crystal  symmetry  system  method  remark  result
InP  -  substitutional nickel on the indium site, q = -1, 2S = 2, no scattering by free electrons or holes  PBEsol (partly with r2SCAN force constants) + T-matrix and Boltzmann transport  the same calculation in r2SCAN missed its lab check on dopants that give free carriers; the defect's scattering is probably a little low; leaves out scattering by the defect's spin or reorientation; rough, as it's largely extrapolated to long waves; from a small supercell, whose images affect the defect strongly; sensitive to a small gap between the defect's levels  lattice thermal conductivity at 300 K (1e21 defects/cm³) 3.93 W/(m K)
hydroxylated wurtzite ZnO(0001) with 5.6 bridging OH/nm²  -  reaction O-In(NMe2)2* + H2O → O-In(NMe2)(OH)* + HNMe2 (co-reactant's ligand exchange; following O-H* + In(NMe2)3 → O-In(NMe2)2* + HNMe2; the grafted In is bonded to one O and one OH of the surface), 1.08 nm² surface cell  r2SCAN+rVV10  the polar slab has an unscreened field; the reference surface relaxed to a lower form  length of the new In-O bond in the product 2.22 Å
Si(110) surface with all other sites capped by H  -  band of the Si-H stretch of SiH bonded to three Si (2 modes per cell) at the reacting site after the step PH3(g) → PH2* + H* (at two bonded surface atoms (bare Ge and bare Ge)), cell area 1.3 nm²  r2SCAN+rVV10  the product may have lower forms  mean length of the stretching bonds 1.492 Å; Cartesian force constant between the bond's two atoms (along the bond) 16.0 eV/Å²
zircon-type HfSiO4  -  substitutional nitrogen on the oxygen site complexed with hydrogen at an interstitial site, charge +2, atom: N with 1 H at 1.03 Å, 1 O at 1.51 Å, 1 Si at 1.83 Å and 1 Hf at 2.20 Å, part of the defect  r2SCAN ΔSCF  such values missed their lab check  core-level N 1s binding-energy shift (relative to N on O's site at charge -1) 6.65 eV; initial-state part of the N 1s shift (relative to N on O's site at charge -1) 6.16 eV; final-state (screening) part of the N 1s shift (relative to N on O's site at charge -1) 0.49 eV
Zn2SnO4 (P4122) with Ce at 1.5×10²¹ cm⁻³ on 12.5% of Sn sites  -  neutral dopants in a periodic supercell, undoped r2SCAN lattice parameters  DFT-r2SCAN  not checked against measurements  mean linear lattice strain if the cell were freed 0.405 %; lattice strain along c if the cell were freed 0.455 %; lattice strain perpendicular to c if the cell were freed 0.380 %; linear lattice strain per dopant density 2.63 Å³; calculated change in the band gap from the dopants' lattice strain alone -0.052 eV
gaseous NiCl2(SMe2)  -  name: dichloro(dimethyl sulfide)nickel  binary-encounter-Bethe (BEB) theory on G0W0 levels//ωB97X-D3(BJ)  not checked against measurements  peak total electron-impact ionization cross section 19.1 Å²; electron energy at the peak of the ionization cross section 78 eV
gaseous SbOF2  -  name: difluorooxoantimony  binary-encounter-Bethe (BEB) theory on Hartree-Fock orbitals with an ωB97M-V threshold  not checked against measurements  total electron-impact ionization cross section at 12 eV 0.0108 Å²; total electron-impact ionization cross section at 15 eV 0.304 Å²
Cl_S-doped HfS2 (P-3m1) at 1.04% site fraction, 3.1×10²⁰ Cl/cm³  -  bulk layered compound, periodic impurities in the neutral charge state, lattice vectors from r2SCAN+rVV10 before doping, SOC off  TASK on r2SCAN+rVV10 geometries  the same calculation in HSE06 missed its lab check  optical effective mass (undoped host with as many electrons in rigid bands) 0.680 m_e; unscreened plasma energy (undoped host with as many electrons in rigid bands) 0.793 eV
In-Ga-O in the amorphous phase (In:Ga at. ratio 1:5)  -  Ga atom (with a share of the trapped electrons; neighbours O at 1.88, 1.91 and 1.93 Å; nearest metal In at 2.63 Å; 2.63 Å from the defect) at interstitial H (charge -1; as a hydroxyl; nearest metals Ga at 2.5 Å, Ga at 2.5 Å, Ga at 2.6 Å, Ga at 2.6 Å and Ga at 2.9 Å)  r2SCAN ΔSCF  not checked against measurements; a learned potential made the glass; metals trap two of the electrons, and in HSE06 such forms are almost never as stable as charge +1; includes a lasting rearrangement of the glass; without the cell's charged background, about 0.2 eV higher per unit of positive charge  core-level Ga 2p binding-energy shift (relative to its element's mean in the defect-free film) -0.41 eV
the product complex of the gas-phase protolysis Ti(N(CH3)2)3Cp + HI → Ti(N(CH3)2)3I + CpH  -  singlet  PBE0-D3(BJ)//ωB97X-D3(BJ)  not checked against measurements  enthalpy at 298 K relative to the separated reactants -73.0 kJ/mol
amorphous SiO2 bearing free OH, reconstructed and then loaded with 5.5 HF per square nanometre  -  recoil ejection of HF from the surface, non-covalently held HF, kicked as one body along the outward normal with 1.144 eV, F depth 2.78 Å from the topmost atom, 1.45 nm² cell, 0 K, one trajectory  r2SCAN molecular dynamics  may be off, as the trajectory didn't conserve energy well; a learned potential made the glass  rise of the HF (at 134.8 fs) 3.51 Å; rise of the HF (at 163.3 fs) 4.00 Å; rise of the HF (at 197.8 fs) 4.51 Å
polar orthorhombic ZrO2 doped with 6.25% Sc (cation-site basis) with both compensating (1.56%) and uncompensated (3.12%) vacancies on the O sites  -  cell relaxed to zero stress, single Zr30Sc2O61 SQS, all units switched together through Pbcm, oxygen penetrating the cation planes  DFT (LDA)  not checked against measurements  switching barrier 119.1 meV per formula unit; energy of the reversed state relative to the start, with the dopants left in place 13.1 meV per formula unit; spontaneous polarization (half the charge switched along c) 65.6 μC/cm²
1T-HfS2-monolayer-supported Fe6 cluster  -  lowest in energy among the heaped or upright isomers  r2SCAN+rVV10  -  shortest Fe-Fe distance within the cluster 2.37 Å; shortest distance to a surface S atom 2.13 Å; net Bader charge on the cluster 2.19 e; net Hirshfeld spin moment on the cluster 16.0 μB; adhesion energy against the free cluster frozen in this shape (positive if bound) 8.16 eV
Ga-Zn-O in the amorphous phase (Ga:Zn at. ratio 2:1)  -  Ga atom (bonded to 4 O; to 5 O without the defect; 2.50 Å from the defect) at an O vacancy (charge +2; the missing O was bonded to 2 Ga and 1 Zn; nearest metals Zn at 1.9 Å, Ga at 2.5 Å, Ga at 2.8 Å, Ga at 2.8 Å and Ga at 3.2 Å)  DFT-r2SCAN  not checked against measurements; a learned potential made the glass; without the cell's charged background, about 0.2 eV higher per unit of positive charge; with the core hole its sign may differ  initial-state Ga 1s binding-energy shift (relative to its element's mean in the defect-free film) 0.41 eV; initial-state Ga 1s binding-energy shift (relative to the same atom without the defect) 0.15 eV
monoclinic ZrO2  P2_1/c  substitutional chlorine on the oxygen site complexed with fluorine at an interstitial site, charge -1, spin 1/2, on the O site with 3 Zr at a mean 2.09 Å, about C1 symmetry, nucleus: Cl with 4 Zr at 2.48 to 2.85 Å, 5 O at 2.54 to 2.82 Å and 1 F at 2.55 Å, part of the defect, 2.48 Å from the atom with the most spin  DD-PBE0 on HSE06 geometries  -  net spin on the atom (in its Voronoi cell) 0.016 electrons
bare θ-TaN(0001), ending in Ta  -  ordered monolayer of the phosphonic acid C12H27O3P (R-PO(OH)2 → RPO3H* + ½ H2, R = dodecyl), 4.48 molecules per nm², 1 per cell  rev-vdW-DF2  not checked against measurements; the uncoated surface has a lower, rebuilt form  reaction energy per molecule (from the uncoated surface and the gas, negative if favourable) -4.08 eV; reaction energy per area (from the uncoated surface and the gas, negative if favourable) -18.3 eV/nm²